Computed values

HISS predicts that the (100) CaMnSb$_{2}$ surface (space group P4/nmm, #129) (film thickness 10.7 Å) (remark: not the ground state) has a mean density of states in a window of roughly ±0.2 eV centred on E$_{F}$ of 0.333 states/eV per atom, a near-E$_{F}$ spin polarization of -0.95 % and a highest spin moment of any atom of 4.323 μ_B. r²SCAN+rVV10 predicts that Fe3Co2NiGe3 (space group Amm2) has a net magnetic moment μ of 1.02 μB per atom.